Calculated properties

1. monoclinic C7H3F2N (P2_1/m), at 4 GPa: mBJ (remark: doubtful) hole eff. mass (directional harmonic avg.) 2.362 mₑ
2. orthorhombic Zn5HgSiO8 (Immm): r²SCAN+D3(BJ) (remark: doubtful) hole eff. mass (directional harmonic avg.) 0.736 mₑ
3. monoclinic Zn2Al2N2SO (Pm), constrained to the Zn2Ga2N2SO lattice: GGA-PBEsol hole eff. mass (directional harmonic avg.) 0.521 mₑ
4. rhombohedral Rh4Sb4SeS3 (R3), +3% isotropic strain within the (0001) plane: DFT-LDA hole eff. mass (directional harmonic avg.) 0.407 mₑ
5. CdSiO3 (P21/c), -1% uniaxial strain along [010]: HSE (remark: doubtful) hole eff. mass (directional harmonic avg.) 5.750 mₑ
6. tetragonal Ca2B2SiO7 (P-42_1m), under uniaxial strain of +1% in the [100] direction: GGA-PBEsol (remark: doubtful) hole eff. mass (directional harmonic avg.) 3.497 mₑ
7. tetragonal MgBeSi2As4 (I-4), -3% isotropic strain within the (001) plane: GGA-PBEsol hole eff. mass (directional harmonic avg.) 0.238 mₑ, strain energy per atom 13.31 meV atom⁻¹, ⟨σ∥⟩ (tension positive) -3.470 GPa
8. orthorhombic SrSn3Ti4O12 (Amm2), under uniaxial strain of -1% in the [010] direction: GGA-PBEsol (remark: doubtful) hole eff. mass (directional harmonic avg.) 0.760 mₑ
9. cubic ordered Zr0.75Ti0.25O2 (P-43m): GGA-PBEsol (remark: doubtful) hole eff. mass (directional harmonic avg.) 2.269 mₑ
10. rhombohedral Be2Zn3S3Te2 (R3m), [0001], [1-100] shear strain component = +1.8%: r²SCAN hole eff. mass (directional harmonic avg.) 0.320 mₑ, strain energy per atom 0.616 meV atom⁻¹, shearing stress 0.525 GPa
11. Na2AlGaSSe3 (P1): AM05 hole eff. mass (directional harmonic avg.) 0.613 mₑ
12. rhombohedral La4Ti3O12 (R-3), (11-20)-plane biaxial strain: -3%, cell clamped out of plane: r²SCAN hole eff. mass (directional harmonic avg.) 1.181 mₑ, ⟨σ∥⟩ (tension positive) -13.34 GPa
13. Nb2SbO7F (Cmmm), -1.5% biaxial strain in the (001) plane: r²SCAN hole eff. mass (directional harmonic avg.) 2.149 mₑ, strain energy per atom 11.12 meV atom⁻¹, ⟨σ∥⟩ (tension positive) -9.774 GPa
14. rhombohedral RbYBiH (R3m): HSE (remark: doubtful) hole eff. mass (directional harmonic avg.) 1.441 mₑ
15. triclinic C14H18Br2N2Pd (P-1): GLLB-SC (remark: doubtful) hole eff. mass (directional harmonic avg.) 5.494 mₑ
16. orthorhombic strontium stannate (Pnma), [001], [010] shear strain component = +5.4%: DFT-LDA hole eff. mass (directional harmonic avg.) 1.868 mₑ
17. monoclinic Sr5CaO6 (C2/m): v2-sregTM hole eff. mass (directional harmonic avg.) 0.867 mₑ
18. rhombohedral BaSrScNbO6 (R3): GGA-PBEsol (remark: doubtful: two programs disagree under PBEsol) hole eff. mass (directional harmonic avg.) 2.807 mₑ
19. orthorhombic Cs2Te3 (Cmc2_1), under uniaxial strain of +1% in the [100] direction: GGA-PBEsol hole eff. mass (directional harmonic avg.) 0.708 mₑ, strain energy per atom 0.316 meV atom⁻¹, uniaxial stress (tension positive) 0.236 GPa
20. orthorhombic V2MoO8 (Cmm2), +1% isotropic strain within the (010) plane: r²SCAN hole eff. mass (directional harmonic avg.) 2.002 mₑ, strain energy per atom 1.267 meV atom⁻¹, ⟨σ∥⟩ (tension positive) 1.768 GPa
21. ZnTe (zinc telluride), [110], [001] shear strain component = +2.4%: r²SCAN hole eff. mass (directional harmonic avg.) 0.245 mₑ, strain energy per atom 1.729 meV atom⁻¹, shearing stress 0.806 GPa; vs experiment: unstrained ZnTe (zincblende, F-43m): hole mass 0.68 m_e (300 K)
22. monoclinic C10H10Br2N2Pd (C2/m): rVV10 (remark: doubtful) hole eff. mass (directional harmonic avg.) 4.299 mₑ
23. trigonal ScGe2SbTe5 (P3m1), at 2 GPa: DFT-LDA hole eff. mass (directional harmonic avg.) 0.110 mₑ
24. tetragonal NaHSe (sodium hydrogen selenide) (P4/nmm): r²SCAN+D3(BJ) hole eff. mass (directional harmonic avg.) 1.120 mₑ, median optical transition energy 7.089 eV
25. RbCaH3 (Pm-3m), +2.4% biaxial strain in the (001) plane: HSE03 (remark: doubtful) hole eff. mass (directional harmonic avg.) 1.931 mₑ
26. monoclinic PbCuF4 (C2/m): LDA+U hole eff. mass (directional harmonic avg.) 2.243 mₑ, largest atomic spin magnetic moment 0.780 μ_B
27. rhombohedral KClF6 (R-3m), -0.8% isotropic strain within the (11-20) plane: GGA-PBEsol (remark: doubtful) hole eff. mass (directional harmonic avg.) 4.446 mₑ
28. triclinic C24H18NPS (P-1), at 2 GPa: rVV10 hole eff. mass (directional harmonic avg.) 3.566 mₑ
29. monoclinic CdSnGeO5 (C2/c): r²SCAN (remark: doubtful) hole eff. mass (directional harmonic avg.) 3.709 mₑ
30. triclinic ScAl3P4S12Se4 (P1): r²SCAN hole eff. mass (directional harmonic avg.) 1.725 mₑ, median optical transition energy 6.156 eV
31. HoCsSe2 (R-3m): HSE hole eff. mass (directional harmonic avg.) 0.429 mₑ, largest atomic spin magnetic moment 4.007 μ_B
32. rhombohedral Mg2CdZn4O7 (R3m), under uniaxial strain of -3% in the [0001] direction: r²SCAN hole eff. mass (directional harmonic avg.) 0.756 mₑ, strain energy per atom 6.438 meV atom⁻¹, uniaxial stress (tension positive) -5.293 GPa